Computed values

1. dissociation of adsorbed O2 into 2 adsorbed O atoms on Rh(211) at an EtCp coverage of 1.7 nm⁻², 1.78 nm² cell: rev-vdW-DF2 d(O–O) at the saddle point for the bond being cleaved 1.69 angstrom, magnitude of the TS imaginary frequency with the slab atoms held fixed 403 1/cm, q_ads(TS), net Bader charge -0.91 e, zero-point energy correction to the forward activation energy -0.03 eV